Calculations on InBi (P4/nmm) with DFT (LDA) yield a near-Fermi-level density of states (DOS, window half-width ≈ 0.4 eV) of 0.355 states/eV per atom.
Calculations on a neutral In antisite on the Mg site (In<sub>Mg</sub>) in Mg<sub>2</sub>InGa (P4/mmm) (supercell size: 32 atoms) with DFT (r2SCAN) yield a near-Fermi-level density of states (DOS, window half-width ≈ 0.4 eV) of 0.346 states/eV per atom.